{"compound": "a-Si₃N₄ with an areal density of 4.3 per nm² for NH₂ and 4.3 per nm² for NH", "system": "diethyl disulfide adsorbed, in-plane cell area 1.16 nm²", "method": "HSE06-D3(BJ)//r²SCAN+rVV10", "remark": "not checked against measurements; one patch of a glass that a learned potential made; the slab has a lower form", "energy of molecular adsorption, with negative values meaning bound [eV]": -0.89}
{"compound": "fluorinated bixbyite In2O3(111), with 3.4 F per nm²", "system": "reaction In(CH3)2* + F* + CH4(g) → In(CH3)3* + HF(g) at a top In atom (originally bonded to 3 O and 3 F), 1.78 nm² cell", "method": "r²SCAN+rVV10", "remark": "not checked against measurements; a state may be metastable", "ΔE_rxn for the ligand-uptake step [eV]": 2.39}
{"compound": "amorphous ternary oxide containing gallium and zinc in a mole ratio of 5 to 1", "system": "O atom (bonded to 3 Ga; 2.96 Å from the defect) at interstitial H (charge -1; as a hydroxyl; nearest metals Ga at 2.4 Å, Ga at 2.6 Å, Ga at 2.6 Å, Ga at 2.8 Å and Zn at 2.8 Å)", "method": "LAK on r²SCAN geometries", "remark": "such values missed their lab check; a learned potential made the glass; it may ionize in a larger cell; metals trap two of the electrons, and in HSE06 such forms are almost never as stable as charge +1; includes a lasting rearrangement of the glass; the sign means little, as η is near 1", "electric quadrupole coupling constant C_Q of the O-17 nucleus [MHz]": -4.17}
{"compound": "amorphous In-Ga-Zn oxide (In:Ga:Zn = 4:2:3)", "system": "O atom (neighbours Ga at 1.89 Å (which has 4 O), In at 2.08 Å (5 O), In at 2.21 Å (6 O); H at 1.86 Å; 1.86 Å from the defect) at interstitial H (charge 0; as H on metal; nearest metals In at 2.0 Å, In at 2.2 Å, Ga at 2.3 Å, In at 2.5 Å and In at 3.3 Å)", "method": "r²SCAN", "remark": "a learned potential made the glass; this form is never the stable one in HSE06", "s-like net spin within the atom's PAW radius [electrons]": 0.009, "spin-up minus spin-down p occupancy of the atom's PAW sphere [electrons]": 0.173}
{"compound": "the reaction Mo(CH2CHCHCH2)3(g) + 12 H2O2(g) → Mo(s) + 12 CO2(g) + 21 H2(g)", "method": "CCSD(T) with measured sublimation enthalpies", "reaction enthalpy at 298 K [eV]": -35.42}
{"compound": "gas-phase reaction HF + SiCl(OSiH3)3 → HCl + SiF(OSiH3)3", "system": "second reactant: a molecular model of a chloride; surface modeled: silica", "method": "transition-state theory with Eckart tunneling on PBE0-D3(BJ)//ωB97X-D3(BJ)", "remark": "not checked against measurements", "log10(k∞/cm³ molecule⁻¹ s⁻¹) at 100 °C": -30.0, "log10(k∞/cm³ molecule⁻¹ s⁻¹) at 200 °C": -26.7, "log10(k∞/cm³ molecule⁻¹ s⁻¹) at 300 °C": -24.4, "log10(k∞/cm³ molecule⁻¹ s⁻¹) at 400 °C": -22.8}
{"compound": "wurtzite Al0.67Sc0.33N with Ca on 8.33% of the cation sites and O on 8.33% of the anion sites", "system": "stress-free, one quasi-random Al28Sc16Ca4N44O4 cell, uniform polarization reversal through the layered hexagonal structure", "method": "HSE06 on r²SCAN+rVV10 geometries", "remark": "not checked against measurements", "energy barrier to polarisation reversal, ΔEb [meV per formula unit]": 99.1}
{"compound": "silicon", "system": "substitutional nickel impurity, total spin moment of 1 μB in the +1 charge state and 0 μB in the 0 charge state", "method": "DD-r²SCAN + one-dimensional multiphonon theory with HSE06 coupling", "remark": "the spin is unsure; a lower electronic state was found; from an extrapolated curve; near or past the s-wave limit, so it only shows fast capture; such values missed their lab check badly, and real capture can be far faster", "direct multiphonon-emission cross section for valence-band hole capture at 300 K, q = 0 [cm²]": 1.2e-13}
{"compound": "an isolated pair of neutral C and Ca atoms", "system": "lowest electronic state found, spin-unrestricted", "method": "scalar-relativistic r²SCAN", "2M_S at R = 2 Å": 4}
{"compound": "wurtzite GaN", "space_group": "P63mc", "system": "As on N's site next to interstitial H, charge -1, atom: Ga with 1 H at 1.61 Å, 3 N at 1.99 to 2.00 Å and 1 As at 2.30 Å, 1.6 Å from the defect", "method": "r²SCAN ΔSCF", "remark": "such values missed their lab check, which had only other elements", "Ga 2p core-level shift relative to the perfect crystal [eV]": -1.10, "Ga 2p initial-state CLS vs. defect-free bulk [eV]": -0.81, "core-hole screening component of the gallium 2p XPS chemical shift vs. the defect-free crystal [eV]": -0.29}
{"compound": "elementary step *SiHI₂ → *SiI₂ + *H on the Ni/Si-terminated (010) facet of NiSi in the cell setting with b < a < c", "method": "r²SCAN+rVV10//rev-vdW-DF2", "remark": "not checked against measurements; a bond is so stretched that an adsorbate may be little more than its pieces", "reaction energy with each species adsorbed separately [eV]": -1.01}
{"compound": "the aqueous cleavage of the Si-C bond of Si(NH2)3-CH2SiH3 (a cluster model of SiCN) by F⁻", "system": "3 further explicit waters, etchant at 1 mol/L, associative path", "method": "ωB97M-V/SMD//B3LYP-D4", "remark": "this method missed its lab check", "Gibbs energy change ΔG for forming the prereaction complex from the separated reactants at 25 °C [kJ mol⁻¹]": 28.6, "free energy of the Si–F bond-forming transition state TS1 relative to the isolated reactants at 25 °C [kJ mol⁻¹]": 72.7, "free energy of the adduct intermediate relative to the isolated reactants at 25 °C [kJ mol⁻¹]": 62.4, "free energy of the second transition state (Si–C bond breaking and hydrogen transfer) relative to the isolated reactants at 25 °C [kJ mol⁻¹]": 144.9, "ΔG of the product complex vs. separated reactants (25 °C) [kJ mol⁻¹]": -43.9}
{"compound": "a-SiO₂, surface OH number density = 4.1 per nm²", "system": "etch step (*O)Si(OH)3 + H2O(g) → *OH + Si(OH)4(g) (H2O breaking the last Si-O back bond, with a neighbouring group of the surface as the proton's relay; once the site has reacted with 1 H2O), reactant-state bonds at one Si centre: r(Si–O) = 1.61/1.62/1.63/1.64 Å, cell area = 1.45 nm²", "method": "r²SCAN+rVV10", "remark": "one patch of a glass that a learned potential made; one site of one small amorphous model; the surface is metastable, as it has a lower form", "qTS(Si) of the reacting atom (Bader) [e]": 3.31}
{"compound": "H₃PO₄-assisted hydrolysis of the Si–N bond in the silicon nitride cluster model Si(NH₂)₃-NHSiH₃ in aqueous solution", "system": "3 additional explicit water molecules, 1 M etchant, associative mechanism", "method": "ωB97M-V/C-PCM//B3LYP-D4", "remark": "this method missed its lab check; probably overstates the barrier, as another protonated group would leave first; ωB97M-V's Si-N barriers are far below those from measured etch rates", "Δ‡G at 25 °C (greatest increase from the reactants or any preceding local minimum, counting those off the path) [kJ mol⁻¹]": 73.7, "per-bond log10 TST rate (rate in s⁻¹) for 1 M etchant at T = 25 °C": -0.1}
{"compound": "clean (110) surface of tungsten", "system": "surface W atom (bonded to 10 W, and to 2 C and Hf of the adsorbate; 0.1 Å above the adsorbate-free surface's top heavy atom) beside reacted HfCp2Me2 (split into C10H10Hf (on W) and 2 × CH3 (on W)), coverage = 0.88/nm2", "method": "r²SCAN on r²SCAN+rVV10 geometries", "remark": "other products may be lower", "Bader charge on W in the ground state [e]": 0.26, "net Bader charge of the core-ionized tungsten atom, core-hole charge included [e]": -0.35}
{"compound": "isolated neutral Kr–Hg atom pair", "system": "head-on approach along the lowest potential curve found, at the stated c.m. energy", "method": "scalar-relativistic LDA", "remark": "not checked against measurements", "closest-approach distance at 1000 eV [Å]": 0.712, "closest-approach distance at 3000 eV [Å]": 0.519}
{"compound": "gas-phase dissociative ionization e⁻ + AlCl2(OiPr) → AlCl(OiPr) + Cl⁺ + 2 e⁻", "method": "B2GP-PLYP-D3(BJ)//ωB97X-D3(BJ)", "remark": "not checked against measurements", "thermochemical threshold at 0 K [eV]": 17.86}
{"compound": "isolated neutral Re–Hg atom pair", "system": "lowest-energy electronic state found", "method": "scalar-relativistic r²SCAN", "excitation energy from the lowest to the next electron configuration found at 1 Å [eV]": 0.82, "excitation energy from the lowest to the next electron configuration found at 1.3 Å [eV]": 0.71, "excitation energy from the lowest to the next electron configuration found at 1.4 Å [eV]": 0.34, "excitation energy from the lowest to the next electron configuration found at 1.5 Å [eV]": 0.26, "excitation energy from the lowest to the next electron configuration found at 1.6 Å [eV]": 0.11, "excitation energy from the lowest to the next electron configuration found at 1.8 Å [eV]": 0.05}
{"compound": "corundum (aluminum oxide)", "system": "copper dopant on an aluminum site, charge -1, spin 1/2, about C1 symmetry, nucleus: Cu with 6 O at 1.92 to 2.16 Å, part of the defect and with the most spin", "method": "r²SCAN on HSE06 geometries", "remark": "not checked against measurements", "CQ(⁶³Cu) [MHz]": -142}
{"compound": "(100)-(2×1) Si₀.₅Ge₀.₅ with one H on each dimer atom", "system": "etch step (*Si)2(*SiH)GeF + HF(g) + H2O(g) → (*Si)(*SiH)GeF2 + *SiH + H2O(g) (HF breaking the Ge-Si back bond, with H2O as the proton's relay), one Ge at the site coordinated before the step to F at 1.76 Å and Si at 2.40, 2.41 and 2.45 Å, 1.22 nm² simulation cell", "method": "HSE06-D3(BJ)//r²SCAN+rVV10", "remark": "not checked against measurements; one random arrangement of the alloy", "coadsorption energy of the two molecules before reaction (negative = bound) [eV]": -0.94}
{"compound": "InGaZnO₄ in the amorphous state", "system": "O atom (bonded to 2 In, 1 Ga and 1 Zn; 2.83 Å from the defect) at interstitial H (charge -1; as H on metal; nearest metals In at 1.9 Å, In at 1.9 Å, Ga at 2.8 Å, Ga at 2.8 Å and Zn at 3.2 Å)", "method": "r²SCAN", "remark": "not checked against measurements; a learned potential made the glass; usually not the lowest form at this charge; includes a lasting rearrangement of the glass; without the cell's charged background, about 0.2 eV higher per unit of positive charge; with the core hole its sign may differ", "initial-state O 1s core-level binding energy shift relative to the O average in the defect-free film [eV]": -0.14, "O 1s binding energy shift in the initial-state approximation, relative to the same atom without the defect [eV]": 0.20}
{"compound": "2H-MoS2", "space_group": "P63/mmc", "system": "In on Mo's site, in the growth that favours it most, with chemical potentials relative to the elements of -1.93 eV for In and -2.97 eV for Mo", "method": "r²SCAN+rVV10 with HSE06 band edges", "remark": "a lower state may be missing; not checked against measurements", "defect formation energy of the 0 charge state for EF at the valence band edge [eV]": 4.07, "defect formation energy of the -1 charge state for EF at the valence band edge [eV]": 4.58, "formation energy (EF = Eg/2) [eV]": 3.84}
{"compound": "aqueous oxidation of the Si-Si bond of Si(SiH3)(NH2)(OH)-SiH3 (a cluster model of silicon with nitrogen) by HO2⁻", "system": "3 extra explicit H2O, [etchant] = 1 M, multistep oxidation pathway", "method": "ωB97M-V/C-PCM//B3LYP-D4", "remark": "this method missed its lab check", "Gibbs energy change ΔG for forming the prereaction complex from the separated reactants at 25 °C [kJ mol⁻¹]": -5.4, "free energy of the Si–O bond-forming transition state TS1 relative to the isolated reactants at 25 °C [kJ mol⁻¹]": 18.7, "free energy of the adduct intermediate relative to the isolated reactants at 25 °C [kJ mol⁻¹]": -2.2, "ΔG‡ of TS2 for Si–O formation with Si–Si cleavage, O–O cleavage and H transfer at 25 °C, measured from the separated reactants [kJ mol⁻¹]": 12.6, "ΔG of the product complex vs. separated reactants (25 °C) [kJ mol⁻¹]": -551.7}
{"compound": "gas-phase reaction e + La(SH)₂ → SH⁺ + La(SH) + 2e", "method": "PBE0-D3(BJ)//ωB97X-D3(BJ)", "remark": "not checked against measurements", "thermochemical threshold at 0 K [eV]": 14.15}
{"compound": "orthorhombic Pbcn Hf₀.₅Zr₀.₅O₂", "system": "Hf₁₆Zr₁₆O₆₄ SQS supercell, one configuration, matched to the polar phase's (001) plane at -1% biaxial strain, own lowest-energy orientation", "method": "r²SCAN", "remark": "not checked against measurements", "calculated band gap [eV]": 5.1}
{"compound": "reaction Al(dmap)Cl* → Al(dmap)* + Cl* on Al-terminated θ-CuAl2(001)", "system": "dmap: 1-dimethylamino-2-propoxide", "method": "r²SCAN+rVV10//rev-vdW-DF2", "remark": "the same calculation in rev-vdW-DF2 missed its lab check; the surface itself rearranges; an earlier saddle may be higher", "forward barrier Ea,fwd, referenced to the adsorbed reactant [eV]": 0.58}
{"compound": "TaN", "space_group": "P-6m2", "system": "randomly placed N vacancies, 5.9 per 100 lattice sites, or 12% of the N sites", "method": "LDA on PBEsol geometries", "N(EF) [states/(eV atom)]": 0.21}
{"compound": "silicon carbodiimide nitride", "space_group": "Aea2", "system": "fluorine dopant on a nitrogen site, at the 8b Wyckoff position with 1 C nearest neighbours, average distance 1.21 Å", "method": "DD-RSH-CAM", "shortest F–C separation, defect charge +2 [Å]": 1.21, "off-center distance of the F dopant, charge state +2 [Å]": 0.95, "shortest F–Si separation, defect charge 0 [Å]": 1.55, "off-center distance of the F dopant, charge state 0 [Å]": 0.35}
{"compound": "the aqueous cleavage of the Si-O bond of Si(OH)3-OSn(OH)3 (a cluster model of a silicate of Sn) by F⁻", "system": "3 further explicit waters, etchant at 1 mol/L, associative path", "method": "ωB97M-V/C-PCM//B3LYP-D4", "remark": "this method missed its lab check; includes the metal's uptake of water; the metal may hold too few waters; forms with a further bridge, which can be much lower, were left out", "Gibbs energy change ΔG for forming the prereaction complex from the separated reactants at 25 °C [kJ mol⁻¹]": -68.8, "free energy of the Si–F bond-forming transition state TS1 relative to the isolated reactants at 25 °C [kJ mol⁻¹]": -16.6, "free energy of intermediate 1 (adduct) at 25 °C with respect to the separated reactants [kJ mol⁻¹]": -24.7, "relative Gibbs energy of TS2 (2 H transfers, 25 °C, separated reactants = 0) [kJ mol⁻¹]": -7.5, "ΔG(separated reactants → adduct Int2) at 25 °C [kJ mol⁻¹]": -48.8, "ΔG(TS3, Si–O cleavage) vs. separated reactants at 25 °C [kJ mol⁻¹]": -35.9}
{"compound": "gas-phase reaction Fe(tfac)3 → Fe(tfac)2 + tfac", "system": "tfac: trifluoroacetylacetonato", "method": "a collision-limit estimate on ωB97M-V//PBE0-D3(BJ)", "remark": "not checked against measurements; a ground state's spin is unsure", "log10 k∞ (s⁻¹), upper bound, 200 °C": -2.6, "log10 k∞ (s⁻¹), upper bound, 300 °C": 1.5, "log10 k∞ (s⁻¹), upper bound, 400 °C": 4.4}
{"compound": "rutile TiO2 with 1 Mg for Ti and 1 O vacancy in 16 formula units", "system": "lowest arrangement found, stress-free, space group Cm, the ideal rutile cell's axes a ≤ b", "method": "r²SCAN+rVV10", "remark": "not checked against measurements; the cell is polar, so this may be a frozen ferroelectric's response; undoped rutile TiO2 comes out much too soft; includes local shifts around the defects", "ionic polarisation using formal charges [μC/cm²]": 8.8}
{"compound": "aqueous cleavage of the In-O bond of In(OH)2(H2O)-OSi(OH)3 (a cluster model of a silicate of In) by water", "system": "extra explicit H2O: 3, medium: pure water, reaction: hydrolysis", "method": "r²SCAN-D4/SMD//B3LYP-D4", "remark": "this method missed its lab check; the change with temperature is unreliable; the metal has fewer neighbors than in many solids, so may react far more easily than its film; the metal may hold too few waters; ωB97M-V's barriers on metals are below measured ones; forms with a further bridge, which can be much lower, were left out", "per-bond log10 TST rate (rate in s⁻¹) in water alone at T = 80 °C": 9.0, "per-bond log10 TST rate (rate in s⁻¹) in water alone at T = 160 °C": 9.7}